perfect crystal of bcc Mo, tension normal to (114) at 0 K, lateral lattice fixed, no shear, smallest cell so no slip is possible, tensile stress positive
functional: DFT-r2SCAN
stress along the loading direction at 30% strain: 41.5 GPa
stress along the loading direction at 33% strain: 41.2 GPa

substitutional Te at the Σ5(210)[001] symmetric tilt grain boundary in fcc Cu, GB doped with 1 Te per 0.14 nm², tension along z (GB normal) at 0 K, εxx = εyy = 0, 30-site bicrystal, min. width 3.6 Å, inter-GB distance 12 Å, εzz referred to the undoped bicrystal length, σzz > 0 for tension
functional: DFT-PBEsol
stress along the loading direction at 0% strain: -12.8 GPa
stress along the loading direction at 3% strain: -5.7 GPa
stress along the loading direction at 6% strain: 0.1 GPa
stress along the loading direction at 9% strain: 4.6 GPa
stress along the loading direction at 12% strain: 8.0 GPa
stress along the loading direction at 15% strain: 10.5 GPa